| Compound | System | Method | Remark | ΔE_B(Zn 2p) with respect to the pristine-film Zn average [eV] |
|---|---|---|---|---|
| amorphous InGaZnO4 quenched at 270 K/ps | Zn atom (neighbours O at 1.93, 2.01 and 2.02 Å; H at 1.65 Å; nearest metal Zn at 2.98 Å; 1.65 Å from the defect) at an O vacancy holding one H (charge +1; as H on metal; the missing O was bonded to 1 In and 2 Zn; nearest metals Zn at 1.8 Å, In at 2.2 Å, Zn at 2.3 Å, In at 2.8 Å and Ga at 3.1 Å) | LAK ΔSCF on r2SCAN geometries | not checked against measurements; a learned potential made the glass; includes a lasting rearrangement of the glass; without the cell's charged background, about 0.2 eV higher per unit of positive charge | 0.29 |